Simulation summary

Within HISS, C on Ga's site with added H near the interface of SiO2 on the polar faces of GaN (3.7 Å into the GaN from interface 1, the Ga face, (0001), of GaN against SiO2) (remark: one site in one model; the passivant doesn't stay bonded at the defect; not checked against measurements) is found to have a hydrogen binding energy (positive when bound, relative to the free atom) for a charge-conserving reaction at q = +2 of 4.40 eV, a hydrogen binding energy (positive when bound, relative to the free atom) for a charge-conserving reaction at q = +1 of 2.75 eV, an E$_{bind}$(H) (relative to the isolated atom, ε$_{F}$ at the VBM of GaN, positive if exothermic) of 4.40 eV and a binding energy with respect to free atomic hydrogen for a mid-gap Fermi level in GaN (positive means favourable) of 3.17 eV. C in place of O with additional H near the interface of amorphous SiO$_{2}$ atop amorphous InGaZnO$_{4}$ in model 2 (6.6 Å into the a-InGaZnO$_{4}$ from interface 1) was studied in HSE06 (remark: one site in one model; includes a wider rearrangement of the stack; not checked against measurements), where its hydrogen binding energy (positive when bound, relative to the free atom) for a charge-conserving reaction at q = +2 equals 2.29 eV and its hydrogen binding energy (positive when bound, relative to the free atom) for a charge-conserving reaction at q = +1 equals 2.95 eV. Within HISS, B on Si's site with added H near the interface of SiO2 on Si(001) (7.8 Å into the Si from interface 1) (remark: one site in one model; not checked against measurements) is found to have a hydrogen binding energy (positive when bound, relative to the free atom) for a charge-conserving reaction at q = -1 of 0.96 eV, a H detachment energy to a free atom (electron chemical potential at the Si valence band top, positive if bound) of 2.60 eV, a hydrogen binding energy referenced to the free atom for a Fermi level in the middle of the silicon band gap (positive when bound) of 1.90 eV and a dissociation energy to release a free H atom with the Fermi level at the CBM of Si (positive if bound) of 1.20 eV. Within HSE06, La on Si's site with added H near the interface of nitrided SiO2 on the polar faces of 4H-SiC (interface 1 of nitrided SiO$_{2}$ on Si-face 4H-SiC (0001), 2.9 Å into the 4H-SiC) (remark: one site in one model; a broken-symmetry spin state; not checked against measurements) is found to have a hydrogen binding energy (positive when bound, relative to the free atom) for a charge-conserving reaction at q = +2 of 2.00 eV. Within HSE06, an interfacial N dangling bond backed by two Si and one Ga, with H added, in Si$_{3}$N$_{4}$ on the polar faces of GaN (Ga-face (0001) GaN/a-Si$_{3}$N$_{4}$ interface 1, 1.3 Å into the Si$_{3}$N$_{4}$) (remark: one site in one model; the carrier is trapped on other atoms nearby; a lower structure may be missing; a form with H as a separate proton is probably lower; not checked against measurements) is found to have a hydrogen binding energy (positive when bound, relative to the free atom) for a charge-conserving reaction at q = 0 of 4.51 eV. N_O-H complex near the a-Al$_{2}$O$_{3}$/a-InGaZn$_{4}$O$_{7}$ interface (2.2 Å into the a-InGaZn$_{4}$O$_{7}$ from interface 1) was studied in HISS (remark: one site in one model; not checked against measurements), where its hydrogen binding energy (positive when bound, relative to the free atom) for a charge-conserving reaction at q = 0 equals 4.23 eV and its energy required to remove the H atom to a free atom, with the Fermi level at the CBM of amorphous InGaZn$_{4}$O$_{7}$ equals 3.16 eV.